According to r2SCAN, one additional S atom incorporated in an amorphous MoN matrix (in one cell, at the highest saddle of the easiest endless path, with nearby atoms N 1.64, Mo 2.30, Mo 2.42, Mo 2.44, Mo 2.71, Mo 2.72 Å away) (remark: a learned potential made the glass) has a Bader charge of S of -0.04 e, a rough partial volume of S of 14.0 Å³ and a largest displacement of a host atom (one of N) of 0.65 Å.
At the r2SCAN level, a nearest-neighbor F_S–Ta_Mo pair in 2H-molybdenum disulfide in P6_3/mmc (2H phase, at the experimental lattice parameters, q = 0) shows a Bader charge of S (one atom 2.4 Å from the defect's centre) of -0.72 e, a Bader charge of Mo (mean over 2 atoms 2.5 Å from the defect's centre) of 1.27 e, a Bader charge of S (mean over 2 atoms 2.6 Å from the defect's centre) of -0.72 e, a Bader charge of S (mean over 2 atoms 3.3 Å from the defect's centre) of -0.71 e, a Bader charge of Mo (one atom 3.3 Å from the defect's centre) of 1.23 e and a Bader charge of Mo (one atom 3.4 Å from the defect's centre) of 1.23 e.
At the r2SCAN level, a nearest-neighbor Al_Zn–V_S pair in cubic zinc sulfide (in the q = -1 charge state) shows a Bader charge of S (mean over 2 atoms 4.1 Å from the defect's centre) of -0.94 e, a Bader charge of S (one atom 4.4 Å from the defect's centre) of -0.94 e, a Bader charge of S (mean over 2 atoms 4.8 Å from the defect's centre) of -0.94 e and a Bader charge of Zn (one atom 5.3 Å from the defect's centre) of 0.93 e.
According to r2SCAN, S trapped at a vacancy of Ta in TaSi2 in P6222 (S next to 5 Si and 1 Ta) has a Bader charge of S of -1.40 e and a Bader volume of S of 17.4 Å³.
According to r2SCAN on r2SCAN+rVV10 geometries, an S atom (in F3S; bonded to 3 F, and to O of the surface) of reacted SF4 (split into F3S (on O and Zr) and F (on Zr)) on bare monoclinic ZrO2(-111) (coverage 0.75 per nm²) (remark: other products may be lower) has a Bader charge of S (ground state) of 2.48 e.
According to r2SCAN, sulfur trapped by the silicon vacancy in orthorhombic TiSi2 (titanium disilicide) in Cmcm (lowest-energy Si site, S coordinated by 8 Si and 4 Ti) has a Bader charge of S of -1.09 e and a Bader volume of S of 17.6 Å³.
According to r2SCAN, sulfur trapped by the nitrogen vacancy in cubic ZrN (zirconium nitride) in Fm-3m (S at a site neighboring 6 Zr) has a Bader charge of S of -1.57 e and a Bader volume of S of 17.9 Å³.
At the r2SCAN level, S trapped at a vacancy of Si in MoSi2 in I4/mmm (S next to 5 Mo and 9 Si) shows a Bader charge of S of -0.88 e and a Bader volume of S of 14.8 Å³.
According to r2SCAN on r2SCAN+rVV10 geometries, an S atom (bonded to 4 F) of intact adsorbed SF4 on amorphous HfO2 with 6.7 OH per nm² (coverage 0.84 per nm²) (remark: one small patch, and a learned potential made the glass; less sure, as electrons probably drifted into a level that the hole pulls down) has a Bader charge of S (with the core hole, counting its charge) of 2.04 e and an adsorbate's gain of Bader electrons with the core hole (which overstates the charge transfer) of 0.55.
At the r2SCAN level, the S_i defect in hexagonal Ti5Si3 (pentatitanium trisilicide) in P6_3/mcm (lowest-energy site, S coordinated by 6 Ti) shows a Bader charge of S of -1.52 e and a Bader volume of S of 18.1 Å³.
At the r2SCAN level, a nearest-neighbor S_O–Zn_Ga pair in β-gallium oxide in C2/m (charge +1, on the O site with 3 Ga at 1.84 to 1.94 Å and the Ga site with 6 O at 1.94 to 2.07 Å, atom: S with 1 O at 1.71 Å, 2 Ga at 2.24 to 2.38 Å and 1 Zn at 2.65 Å, part of the defect) shows a Bader charge of S (ground state) of -0.06 e.
At the r2SCAN level, a nearest-neighbor S_N–V_B pair in cubic boron nitride (charge -2, atom: S with 3 B at 1.79 Å, part of the defect) shows a Bader charge of S (ground state) of -1.24 e.
According to r2SCAN on r2SCAN+rVV10 geometries, an S atom (in CH3O3S; bonded to 3 O and C; accepting an H bond from O) of reacted MeSO3H (split into CH3O3S (on Cu) and H (on O)) on clean (111) surface of Cu2O (θ = 0.81 nm⁻²) (remark: another termination may be more stable; the surface is metastable, as it has a lower form; includes a rearrangement of the slab; other products may be lower) has a Bader charge of S (ground state) of 3.20 e.